DFT results

(0001)-oriented β-Si3N4 with surface concentrations of 6.0 × 10¹⁴ NH2/cm² and 6.0 × 10¹⁴ NH/cm², O atom (in C5CrO5; bonded to C; 2.4 Å above the adsorbate-free surface's top heavy atom; one of 4 alike) of the adsorbed product of the step Cr(CO)6 → Cr(CO)5* + CO, areal coverage of 0.67 per square nanometer; r2SCAN ΔSCF on r2SCAN+rVV10 geometries (remark: not checked against measurements; the product may have lower forms); initial-state contribution to the O 1s core-level shift relative to O bonded to C in gas-phase Cr(CO)6 -1.62 eV